First-principles data

[r2SCAN+rVV10] Mg₃Rh₂Cu₂CdSb₄ (space group Pm, #6): volumetric mass density = 7.01 g cm⁻³, energy relative to competing phases = 27 meV per atom, E_coh per atom = 3.53 eV/atom, density of states at the Fermi energy = 0.39 per eV per atom
[r2SCAN meta-GGA] Sc₂Te (space group Pnma, #62): specific surface energy of the easiest face in its most favourable termination = 0.51 J/m^2, work function Φ for the most stable facet and termination = 4.33 eV
[r2SCAN meta-GGA] O3-NaScO2 (space group R-3m): theoretical minimum vertical gap between the valence and conduction bands = 5.25 eV
[r2SCAN meta-GGA] ZnBe₄Te₅ (space group R3m, #160): volumetric mass density = 5.16 g cm⁻³, energy relative to competing phases = 24 meV per atom, E_coh per atom = 3.26 eV/atom